DFT results

Formula; Space group; Theory; Remark; E_f [eV atom⁻¹]; experiment
PtAgCuAl; #47; GGA-PBEsol; -; -0.4; -
β-Ge3N4; -; GGA-PBE; doubtful; 0.0; Ge3N4 (phase not stated): formation enthalpy -67 kJ/mol (298 K)
SrGa2Al2; #12; GGA-PBEsol; -; -0.3; -
Mg2La; #194; MACE-MPA-0 (machine-learned potential); -; 0.0; -
TiGeO4; #216; GGA-PBEsol; doubtful: it includes the strain energy of another functional's geometry; -2.3; -
CuSn5O6; Cm; MACE-MPA-0 (machine-learned potential); -; -1.3; -
CrN; #139; GGA-PBE; doubtful: it includes the strain energy of another functional's geometry; -0.1; CrN (Fm-3m): formation enthalpy -123.1 kJ/mol, or -0.6379 eV/atom (298 K)
GaVTe4; P-6m2; PBE+D3(BJ); -; -0.1; -